Calculated properties

| Compound | Case | Method | Remark | Δμ per cell on adsorption (positive for positive end outward) [e Å] | Zero-point energy correction to the adsorption energy [eV] | Adsorption entropy ΔS_ads at 250 °C and 1 bar, harmonic approximation [J/(mol K)] |
|---|---|---|---|---|---|---|
| methylated amorphous SiO2 (a model of SiOCH), with 2.8 Si-CH3 and 1.4 OH per nm² | bis(2,4-dimethylpentadienyl)ruthenium adsorbed, 1.45 nm² cell | r2SCAN+rVV10 | one patch of a glass that a learned potential made; the slab may have a lower form | 0.26 | 0.05 | -195 |